* CuHfSn (space group P4/nmm, tetragonal): r2SCAN+SOC formation energy from the elements -0.23 eV atom⁻¹
* LiO6ScSn2 (space group R3, rhombohedral), -1.2% [0001] uniaxial strain: PET-OMat-S (machine-learned potential) wavenumber of the lowest-lying optical phonon at the Brillouin zone centre (negative if imaginary) 153.2 cm⁻¹
* BeHgMg2Te4 (space group R3m, rhombohedral): evGW0@PBEsol theoretical energy gap 1.72 eV
* Ba2FN (space group R-3m, rhombohedral): DFT-r2SCAN formation energy from the elements -2.00 eV atom⁻¹